| formula | space group | functional | permittivity at 633 nm (ε1) | permittivity at 633 nm (ε2) |
|---|---|---|---|---|
| Al₃Y₂Si₄ | Cmce | r2SCAN | 0.30 | 38 |
| Cu₄Zr₂As₅ | I4/mmm | r2SCAN | -2.1 | 21 |
| TiVAl2 | P4/mmm | r2SCAN | 2.4 | 22 |
| Co₃Y₂P₄ | P4̄m2 | r2SCAN | 3.2 | 16 |
| SnAu₄Mg₂Y | R3̄m | r2SCAN | -8.5 | 22 |
| InAg₈Mg₂ | Imm2 | r2SCAN | -20 | 6.3 |
| MgRh4Zn2Sn | P4/mmm | r2SCAN | 0.09 | 17 |
| AuCo₂Ta₂ | P4/mbm | r2SCAN | 14 | 22 |